[r2SCAN+rVV10] SiTe2 in Ibam, (110) surface, ending in Te over Te and 2 Si: γ_surf = 0.14 J m⁻²
[r2SCAN+U] La3MoO6 in R-3, (10-11) face, a half-occupied layer of Mo termination above O: γ_surf = 1.43 J m⁻²
[r²SCAN] Nb6SbTe in Pm-3, (1 0 0) face, a half-occupied layer of Nb2Te termination above Nb: γ_surf = 2.02 J m⁻²
[r²SCAN] Sr2V2O7 in C2/m, (010) surface, ending in Sr over 2 O: γ_surf = 0.64 J m⁻²
[r²SCAN] TmCr4Al8 in I4/mmm, (1 1 0) face, a half-occupied layer of Cr termination above 2 Al: γ_surf = 1.78 J m⁻²
[r²SCAN] barium diazenide in C2/c, (1 0 -1) face, BaN2 termination above BaN2: γ_surf = 0.38 J m⁻²
[r²SCAN] Ba3Ga3N5 in C2/c, (1 0 0) face, Ba termination above Ba and 2 N: γ_surf = 0.62 J m⁻²
[r2SCAN+rVV10] B4 magnesium selenide, (21-30) face, MgSe termination above MgSe: γ_surf = 0.61 J m⁻²
[r²SCAN] TiTaMoGa in P4mm, (1 0 0) face, a half-occupied layer of MoGa termination above TiTa: γ_surf = 2.61 J m⁻²
[r²SCAN] BaTl2 in P63/mmc, (0001) face, a half-occupied layer of Ba termination above Tl: γ_surf = 0.62 J m⁻²
[r²SCAN] Nb3Se4 in P63/m, (11-20) face, a half-occupied layer of Se termination above Nb: γ_surf = 0.78 J m⁻²
[r²SCAN] Sc2Mg2PtAuZn2 in P-4m2, (1 1 2) face, Sc2Mg2PtAuZn2 termination above Sc2Mg2PtAuZn2: γ_surf = 1.18 J m⁻²